Computed values

dimerized Si(100) (2×1) with a single Cl chemisorbed on every dimer atom, one impact of a neutral 5 eV Cl atom, incident at 0° to the surface normal, trajectory 1.91 Å and 0.14 Å from two Si atoms at depths of 1.2 Å and 2.5 Å below the top respectively, 0 K slab
functional: r2SCAN molecular dynamics
remark: one trajectory, not a mean
kinetic energy of the retained atoms at the end of the 312 fs run: 2.69 eV
potential energy change at the end of the simulation (312 fs): 1.69 eV
energy lost to the surrounding solid (modeled as damping) by the end of the simulation at 312 fs: 0.63 eV